hexagonal intermetallic Ti₃Pb (0001) in No. 194, 7.1 Å film | SevenNet-0 (machine-learned potential) | surface energy: 1.20 J/m2
orthorhombic TiGeO₄ (100) in No. 31, 5.8 Å film | DFT (PBE) (remark: doubtful: it includes the strain energy of another functional's geometry) | surface energy: 0.92 J/m2
2H-AlCuO₂ (11-20), 4.3 Å film | WC (remark: doubtful: it includes the strain energy of another functional's geometry) | surface energy: 1.84 J/m2
gamma-MoC (11-20) in No. 187, 8.7 Å film | DFT (PBEsol) (remark: doubtful: it includes the strain energy of another functional's geometry) | surface energy: 3.81 J/m2
hexagonal strontium platinum arsenide SrPtAs (11-20) in No. 194, 8.6 Å film | DFT (PBE) | surface energy: 0.85 J/m2
AlGa3N4 in Cm, (010) surface, 6.3 Å film | PET-OMat-S (machine-learned potential) | surface energy: 1.79 J/m2
orthorhombic chromium titanium hafnium nitride CrTiHfN₃ (010) in No. 44, 8.6 Å film | MACE-MPA-0 (machine-learned potential) | surface energy: 1.19 J/m2
fcc Cu (311), 12.8 Å film | PET-MAD-S 1.6 (machine-learned potential) | surface energy: 1.86 J/m2; vs expt.: Cu (Fm-3m): mean surface energy 1.75 J/m² (in ultra high vacuum or helium)
monoclinic iron platinum silicide FePtSi₂ (001) in No. 4, 9.3 Å film | revPBE (remark: doubtful: it includes the strain energy of another functional's geometry) | surface energy: 1.32 J/m2
monoclinic intermetallic MnFe₂Co₂ (001) in No. 12, 8.9 Å film | PET-OMat-S (machine-learned potential) | surface energy: 2.74 J/m2
monoclinic TiZrGeSi₃ (100) in No. 5, 8.7 Å film | SevenNet-l3i5 (machine-learned potential) | surface energy: 1.41 J/m2
stishovite (SiO₂) in No. 136, (001)-oriented surface, 6.7 Å film | DFT (PBEsol) | surface energy: 2.99 J/m2; vs expt.: SiO2 (phase not stated): mean surface energy 0.287 J/m²